DFT results

a-SiO2 with a surface OH coverage of 4.1 per nm², reaction [C2H3O2]* + Ru(EtCp)(dmpd) → dmpd* + [C2H3O2]Ru(EtCp) (Ru(EtCp)(dmpd) = (2,4-dimethylpentadienyl)(ethylcyclopentadienyl)ruthenium) at a full inhibitor layer of acetic acid (bound by AcOH + OH* → C2H3O2* + H2O; 3.4 per nm²), less one molecule per cell,, in-plane cell area 1.45 nm² by HSE06-D3(BJ)//r²SCAN+rVV10 (remark: not checked against measurements; a higher saddle may lie on the way; from a constrained structure, not a true saddle; one patch of a glass that a learned potential made; the slab has a lower form) -> apparent barrier (transition state vs. separated reactants) 3.68 eV, E_a from the adsorbed state 4.54 eV